Computed values

- Si(111), with one H on each top Si atom, gain peak (mostly the symmetric C-H stretch of CH3 bonded to Si) in the infrared difference spectrum (after less before, reacting groups only, field normal to the surface, 20 cm-1 line width) of the step Si-H* + SiMe3(NMe2) → Si-SiMe3* + HNMe2, 1.2 nm² cell: r2SCAN+rVV10 (remark: the product may have lower forms) harmonic normal-mode frequency 3010 cm^-1
- amorphous SiO₂ with 4.1 OH/nm², band of the C-C stretch of CH bonded to two C (mixed with the bend of CH bonded to two C; the highest in wavenumber of 4 such; 2 modes per cell) at the reacting site after the step O-H* + SiPh(OMe)3 → O-SiPh(OMe)2* + MeOH, cell area 1.5 nm²: rev-vdW-DF2 (remark: such values missed their lab check in r2SCAN+rVV10; one small patch, and a learned potential made the glass; the product may have lower forms) harmonic freq. (intensity-weighted avg.) 1582 cm^-1